Calculated properties

- (0001) surface of β-Si3N4 with 6.0 OH and 6.0 NH groups per square nanometre, methoxo(methyl)bis(methylcyclopentadienyl)hafnium adsorbed, 1.50 nm² periodic slab model: r²SCAN+rVV10 (remark: the slab has a lower form) shortest adsorbate–surface O–H distance (O of the adsorbate, H of the surface) 1.55 Å, Δd_max(Hf–O)/d_0 upon adsorption 4 %, Bader net charge of the adsorbate 0.07 e
- a-SiO2 with a surface OH coverage of 4.1 per nm², RuO4 adsorbed on a full inhibitor layer of 2,2,6,6-tetramethyl-3,5-heptanedione (enol) (bound by Hthd + OH* → C11H19O2* + H2O; 1.4 per nm²), less one molecule per cell,, 1.45 nm² periodic slab model: r²SCAN+rVV10 (remark: one patch of a glass that a learned potential made; the slab has a lower form) shortest adsorbate–surface O–H distance (O of the adsorbate, H of the surface) 1.96 Å, height of the precursor Ru atom above the topmost heavy atom of the undisturbed layer -3.7 Å, Bader net charge of the adsorbate -0.03 e